Calculated properties

With ωB97X-D3(BJ), we obtain for the formation of TaBr4 and SiH3Br from TaBr5 and SiH3 via gas-phase abstraction a reacting Ta-Br bond length in reactant 1 of 2.46 Å, a Ta–Br Mayer bond order in the first reactant (reacting bond) of 1.15 and a Ta Hirshfeld charge (first reactant) of 0.48 e.

With ωB97X-D3(BJ), we obtain for the saddle point for the gas-phase TaBr5 + H → TaBr4 + HBr abstraction reaction (on the doublet potential energy surface) a bond-breaking Ta···Br distance of 2.48 Å, a Mayer bond index of the breaking Ta···Br bond of 1.06, a distance between the H and Br atoms of the bond being made of 2.09 Å and a H–Br Mayer bond order (forming bond) of 0.18.